HSE06 run on rutile (titanium dioxide), substitutional platinum on the titanium site (Pt(Ti)), charge +2, spin 1, about C1 symmetry, nucleus: O with 1 Pt at 1.96 Å and 2 Ti at 1.97 to 1.99 Å, 2.52 Å from the atom with the most spin, mean of 2 alike finished: spin-up minus spin-down p occupation in the atom's PAW sphere = 0.045 electrons
HSE06 on r²SCAN geometries run on amorphous ternary oxide containing indium and zinc in a mole ratio of 5 to 1, O atom (bonded to 3 In and 1 Zn; 3.88 Å from the defect) at an O vacancy with one H 4.1 Å away (charge +1; as H on metal; the missing O was bonded to 4 In; the metals nearest to the vacant site are In at 2.2 Å, In at 2.3 Å, In at 2.5 Å, In at 2.7 Å and Zn at 2.9 Å) (remark: such values missed their lab check; a learned potential made the glass; the sign means little, as η is near 1) finished: nuclear quadrupole coupling constant C_Q of ¹⁷O = -2.66 MHz